DFT results

Al₂O₃ film on a cation-terminated (001) In₀.₅Ga₀.₅As substrate, O atom (bonded to 1 Al at 1.80 Å, 1 Ga at 2.00 Å and 1 In at 2.14 Å; 5.0 Å from the defect's centre; 0.1 Å into the amorphous Al2O3 from the interface) at an O vacancy (charge 0; at the interface) in a stack by r²SCAN ΔSCF on HSE06 geometries (remark: atoms' shifts narrowly missed their lab check; one small model of the interface; the alloy is an ordered stand-in; includes a wider rearrangement of the stack; its carriers may lie in a trap of the stack's own; atoms move off their sites) => oxygen 1s binding energy minus its average over the interior of the amorphous Al₂O₃ lacking the defect -0.77 eV
SiO₂/strained-Si₀.₇₅Ge₀.₂₅(110) (in-plane lattice constant of Si), O atom (bonded to 1 B at 1.36 Å and 1 Si at 1.63 Å with an angle of 141°; bonded to the added B; 1.7 Å into the amorphous SiO2 from the interface) at a Si dangling bond (backed by two O and one Si) with B in place of the Si (charge 0; 1.1 Å into the amorphous SiO2 from the interface) in a stack by r²SCAN ΔSCF on HSE06 geometries (remark: atoms' shifts narrowly missed their lab check; one small model of the interface) => oxygen 1s binding energy minus its average over the interior of the amorphous SiO₂ lacking the defect -0.38 eV
hydroxylated (001) face of monoclinic-phase ZrO₂ bearing 7.5 bridging OH groups per square nanometer, O atom (in C5H7O2; bonded to C, and to Zr of the surface) of reacted acetylacetone (enol) (split into C5H7O2 (on Zr) and H (on O)), at a coverage of 0.93/nm² by r²SCAN ΔSCF on r²SCAN+rVV10 geometries (remark: not checked against measurements; other products may be lower) => O 1s binding energy shift relative to O bonded to C in gas-phase acetylacetone -0.95 eV, initial-state part of the O 1s shift (relative to O bonded to C in gaseous Hacac) 0.43 eV, final-state effect on the O 1s binding-energy shift with respect to O bonded to C in gaseous acetylacetone -1.38 eV
a-InGaZnO₄ (6.9 OH/nm²), O atom (in F4HMoO; bonded to H and Mo, and to Ga of the surface) of the adsorbed product of the step O-MoF5* + H2O → O-MoF4(OH)* + HF (earlier: MoF6 binds at O-H and loses F as HF), at a coverage of 0.86/nm² by HSE06 ΔSCF on r²SCAN+rVV10 geometries (remark: not checked against measurements; one small patch, and a learned potential made the glass; the surface is metastable, as it has a lower form; the product may have lower forms) => EB(O 1s) − EB(O 1s of O bonded to 2 H in gas-phase H₂O) -2.38 eV
low-cristobalite SiO₂ (101) facet terminated by single silanols at 4.9/nm², O atom (in C10H24N3O3W; bonded to H and O; accepting 2 H bonds from O, donating an H bond to O) of the adsorbed product of the step O-W(NtBu)2(NMe2)* + O3 → O-W(NtBu)2(NMeCH2-OOOH)* (earlier: W(NtBu)2(NMe2)2 binds at O-H and loses NMe2 as HNMe2), at a coverage of 0.61/nm² by r²SCAN ΔSCF on r²SCAN+rVV10 geometries (remark: not checked against measurements; the product may have lower forms; less sure, as electrons probably drifted into a level that the hole pulls down) => O 1s binding energy shift relative to O bonded to O in gas-phase O₃ -2.49 eV, screening contribution to the O 1s binding energy shift vs. O bonded to O in gaseous O₃ -1.78 eV
TiN(111)/amorphous HfO₂/TiN(111) with an excess of 5.2 O atoms nm⁻², O atom (bonded to 1 Hf at 2.09 Å and 3 Ti at 2.12 to 2.19 Å; 1.3 Å outside the electrode's outer plane) in a stack by LAK ΔSCF on r²SCAN geometries (remark: atoms' shifts narrowly missed their lab check; one small model of the interface; the stack has a lower, rebuilt form; the shift's zero is unsure by a few tenths of an eV) => O 1s core-electron binding energy shift (ΔCEBE), zeroed at the mean for amorphous HfO₂ lying 3 to 5.5 Å from the metal -0.52 eV
beta-gallium(III) oxide, Be-S pair (Be_Ga–S_O), charge +1, on the Ga site with 4 O at 1.84 to 1.87 Å and the O site with 3 Ga at 1.84 to 1.94 Å, atom: O with 1 S at 1.71 Å and 2 Ga at 1.93 to 2.12 Å, 1.7 Å from the defect by r²SCAN ΔSCF (remark: such values missed their lab check) => O 1s binding energy shift with respect to the corresponding site in the pristine bulk 2.04 eV, O 1s BE shift referenced to the mean over O sites in the pristine host 1.81 eV, O 1s BE shift due to initial-state effects, relative to the same lattice site in the pristine bulk 2.29 eV, final-state contribution to the O 1s core-level shift relative to the same site in the perfect crystal -0.25 eV
monoclinic hafnia, Y-Li pair (Y_Hf–Liᵢ), charge 0, atom: O with 1 Li at 1.97 Å, 3 Hf at 2.17 to 2.27 Å and 1 Y at 2.38 Å, 2.0 Å from the defect by r²SCAN ΔSCF (remark: such values missed their lab check) => O 1s binding energy shift with respect to the corresponding site in the pristine bulk -0.09 eV, O 1s BE shift referenced to the mean over O sites in the pristine host 0.15 eV, O 1s BE shift due to initial-state effects, relative to the same lattice site in the pristine bulk -0.10 eV, final-state contribution to the O 1s core-level shift relative to the same site in the perfect crystal 0.01 eV
(2×1)-reconstructed Si(100) surface with each dimer atom capped by one Cl, O atom (in C4H11O3P; bonded to H and P; donating an H bond to Cl; one of 2 alike) of reacted BuPO3H2 (bonded to the surface, from which Cl came loose), at a coverage of 0.42/nm² by r²SCAN ΔSCF on r²SCAN+rVV10 geometries (remark: not checked against measurements; other products may be lower) => core-level O 1s binding-energy shift (relative to O bonded to H and P in gaseous BuPO3H2) -0.48 eV, initial-state part of the O 1s shift (relative to O bonded to H and P in gaseous BuPO3H2) 1.40 eV, final-state (screening) part of the O 1s shift (relative to O bonded to H and P in gaseous BuPO3H2) -1.88 eV
amorphous In-Ga-Zn oxide (In:Ga:Zn = 2:1:1), O atom (neighbours Ga at 1.83 Å (which has 4 O), Zn at 1.93 Å (5 O), In at 2.25 Å (6 O)), defect-free, quenched sample 8 by HSE06 ΔSCF on r²SCAN geometries (remark: not checked against measurements; a learned potential made the glass) => O 1s core-level shift (CLS) from the mean O binding energy in the pristine film -0.34 eV
hydroxylated α-Al₂O₃(0001) termination with 15.3 μ-OH/nm², O atom (in Cl2OV; bonded to V; accepting an H bond from O) of the adsorbed product of the step O-H* + VOCl3 → O-VOCl2* + HCl, at a coverage of 0.73/nm² by PBEsol ΔSCF on r²SCAN+rVV10 geometries (remark: not checked against measurements; the product may have lower forms; less sure, as electrons probably drifted into a level that the hole pulls down) => ΔBE(O 1s) vs. O bonded to V in VOCl₃(g) -3.52 eV
amorphous SiO₂ with an amorphous Al₂O₃ overlayer, O atom (bonded to 3 Al at 1.78 to 1.83 Å; 2.5 Å from the defect's centre; 0.6 Å into the amorphous Al2O3 from the interface) at interstitial H (charge -1; 1.4 Å into the amorphous SiO2 from the interface) in a stack by r²SCAN ΔSCF on HSE06 geometries (remark: atoms' shifts narrowly missed their lab check; one small model of the interface) => ΔEB(O 1s) relative to the same atom in the defect-free system -0.92 eV
amorphous phase of In-Ga-Zn-O with 2:3:1 cation stoichiometry, O atom (neighbours Ga at 1.87 Å (which has 4 O), Ga at 1.93 Å (4 O), Ga at 1.94 Å (5 O); 2.69 Å from the defect) at an O vacancy (charge +2; the missing O was bonded to 1 In, 2 Ga and 1 Zn; nearest metals Zn at 2.2 Å, Ga at 2.3 Å, Ga at 2.3 Å, In at 2.5 Å and Ga at 3.3 Å) by LAK ΔSCF on r²SCAN geometries (remark: not checked against measurements; a learned potential made the glass; includes a lasting rearrangement of the glass; without the cell's charged background, about 0.2 eV higher per unit of positive charge) => O 1s core-level shift (CLS) from the mean O binding energy in the pristine film 0.90 eV
amorphous InGaZn₄O₇ with an amorphous HfO₂ overlayer, O atom (bonded to 1 Zn at 1.93 Å and 2 Hf at 2.00 to 2.16 Å; 3.5 Å from the defect's centre; 1.2 Å into the amorphous HfO2 from the interface) at an O vacancy (charge +2; 2.0 Å into the amorphous InGaZn4O7 from the interface) in a stack by r²SCAN ΔSCF on HSE06 geometries (remark: atoms' shifts narrowly missed their lab check; one small model of the interface; includes a wider rearrangement of the stack; atoms move off their sites) => ΔEB(O 1s) relative to the same atom in the defect-free system 1.19 eV
amorphous phase of In-Ga-Zn-O with 1:2:1 cation stoichiometry, O atom (of a hydroxyl; neighbours Ga at 1.93 Å (which has 4 O), Zn at 1.98 Å (4 O), In at 2.43 Å (6 O); H at 0.985 Å; 0.99 Å from the defect) at an O vacancy holding two H (charge +2; as one H on metal and a hydroxyl; the missing O was bonded to 2 Ga and 1 Zn; nearest metals Ga at 1.6 Å, Zn at 2.7 Å, Ga at 2.8 Å, Ga at 2.8 Å and Ga at 3.1 Å) by LAK ΔSCF on r²SCAN geometries (remark: a learned potential made the glass; without the cell's charged background, about 0.2 eV higher per unit of positive charge) => O 1s core-level shift (CLS) from the mean O binding energy in the pristine film 1.95 eV
amorphous InGa₃Zn₂O₈ with an amorphous HfO₂ overlayer, O atom (bonded to 3 Hf at 2.09 to 2.34 Å and 1 In at 2.38 Å; 2.5 Å from the defect's centre; 0.5 Å into the amorphous HfO2 from the interface) at an O vacancy (charge +2; 2.0 Å into the amorphous HfO2 from the interface) in a stack by HSE06 ΔSCF (remark: atoms' shifts narrowly missed their lab check; one small model of the interface) => oxygen 1s binding energy minus its average over the interior of the amorphous HfO₂ lacking the defect 1.45 eV
amorphous oxide of In and Ga in the atomic ratio 3:1, O atom (of a hydroxyl; neighbours Ga at 1.97 Å (which has 4 O), In at 2.34 Å (5 O), In at 2.64 Å (6 O); H at 0.986 Å; 0.99 Å from the defect) at an O vacancy holding two H (charge +2; as one H on metal and a hydroxyl; the missing O was bonded to 2 In and 2 Ga; nearest metals Ga at 1.8 Å, In at 2.4 Å, Ga at 2.4 Å, In at 2.4 Å and Ga at 3.4 Å) by HSE06 ΔSCF on r²SCAN geometries (remark: a learned potential made the glass; without the cell's charged background, about 0.2 eV higher per unit of positive charge) => O 1s core-level shift (CLS) from the mean O binding energy in the pristine film 1.96 eV
amorphous In-Ga oxide (In:Ga = 2:1), O atom (of a hydroxyl; neighbours In at 2.18 Å (which has 6 O), Ga at 2.24 Å (6 O), In at 2.25 Å (6 O); H at 0.979 Å; 0.98 Å from the defect) at interstitial H (charge +1; as a hydroxyl; nearest metals Ga at 2.6 Å, In at 2.7 Å, In at 2.8 Å, In at 2.8 Å and Ga at 3.1 Å) by LAK ΔSCF on r²SCAN geometries (remark: a learned potential made the glass; without the cell's charged background, about 0.2 eV higher per unit of positive charge) => O 1s core-level shift (CLS) from the mean O binding energy in the pristine film 2.00 eV
amorphous InGaZnO₄ with an amorphous Al₂O₃ overlayer, O atom (bonded to 1 H at 0.96 Å, 1 Zn at 1.96 Å and 2 In at 2.20 to 2.36 Å; bonded to the added H; 3.1 Å into the amorphous InGaZnO4 from the interface) at an O vacancy with added H (charge +3; 2.1 Å into the amorphous InGaZnO4 from the interface) in a stack by PBEsol ΔSCF on HSE06 geometries (remark: atoms' shifts narrowly missed their lab check; one small model of the interface; includes a wider rearrangement of the stack; an unsure alignment; atoms move off their sites; the passivant doesn't stay bonded at the defect) => ΔEB(O 1s) relative to the same atom in the defect-free system 2.23 eV, contribution of initial-state effects to the oxygen 1s XPS shift compared with the same atom without the defect 1.41 eV, O 1s ΔBE, final-state part (with defect minus without, same atom) 0.82 eV
Al₂O₃ on (001)-oriented Ge, O atom (bonded to 1 Al at 1.86 Å and 2 Ge at 1.91 to 1.93 Å; 4.2 Å from the defect's centre; 0.6 Å into the amorphous Al2O3 from the interface) at a Ge dangling bond (backed by three Ge) with N in place of the Ge (charge -2; 1.2 Å into the Ge from the interface) in a stack by r²SCAN ΔSCF on HSE06 geometries (remark: atoms' shifts narrowly missed their lab check; one small model of the interface) => oxygen 1s binding energy minus its average over the interior of the amorphous Al₂O₃ lacking the defect 0.18 eV
amorphous phase of In-Ga-Zn-O with 3:1:1 cation stoichiometry, O atom (neighbours Ga at 1.86 Å (which has 4 O), Ga at 2.09 Å (4 O), In at 2.17 Å (6 O), In at 2.33 Å (6 O); 2.36 Å from the defect) at an O vacancy (charge 0; the missing O was bonded to 1 In and 2 Ga; nearest metals In at 1.5 Å, Ga at 1.6 Å, Ga at 2.4 Å, Zn at 2.7 Å and In at 3.4 Å) by HSE06 ΔSCF on r²SCAN geometries (remark: not checked against measurements; a learned potential made the glass) => O 1s core-level shift (CLS) from the mean O binding energy in the pristine film 0.54 eV
hydroxyl-terminated wurtzite ZnO(0001) with bridging OH at a surface density of 5.6 nm⁻², O atom (in CH4GaO; bonded to H and Ga, and to Zn of the surface) of the adsorbed product of the step O-GaMe2* + H2O → O-GaMe(OH)* + CH4 (earlier: GaMe3 binds at O-H and loses Me as CH4), at a coverage of 0.92/nm² by r²SCAN ΔSCF on r²SCAN+rVV10 geometries (remark: not checked against measurements; the slab has an unscreened polarization field; the product may have lower forms) => EB(O 1s) − EB(O 1s of O bonded to 2 H in gas-phase H₂O) -4.85 eV, O 1s CLS in the initial-state approximation, relative to O bonded to 2 H in an isolated H₂O molecule -1.53 eV, final-state contribution to the O 1s core-level shift relative to O bonded to 2 H in gas-phase H₂O -3.32 eV
amorphous oxide of Ga and Zn in the atomic ratio 1:5, O atom (neighbours Ga at 1.88 Å (which has 4 O), Zn at 1.95 Å (4 O), Zn at 1.99 Å (4 O), Zn at 2.01 Å (5 O)), quenched sample no. 3, free of defects by LAK ΔSCF on r²SCAN geometries (remark: not checked against measurements; a learned potential made the glass) => O 1s core-level shift (CLS) from the mean O binding energy in the pristine film 0.11 eV
o-Hf₀.₅Zr₀.₅O₂(100) on a-SiO₂, O atom (bonded to 1 Si at 1.58 Å and 1 Hf at 2.07 Å with an angle of 97°; 4.7 Å from the defect's centre; 0.5 Å into the amorphous SiO2 from the interface) at an O vacancy (charge 0; 3.0 Å into the orthorhombic Hf0.5Zr0.5O2 from the interface) in a stack by r²SCAN ΔSCF on HSE06 geometries (remark: atoms' shifts narrowly missed their lab check; one small model of the interface; the alloy is an ordered stand-in; includes this model's interface dipole) => ΔEB(O 1s) relative to the mean defect-free o-Hf₀.₅Zr₀.₅O₂ line -0.13 eV